crystal; space group; system; method; substitution energy [eV]
FeCo2NiB4; Pm; substitutional aluminum impurity at the iron site (Al_Fe), site fraction 1/4; DFT-HSE06; 0.37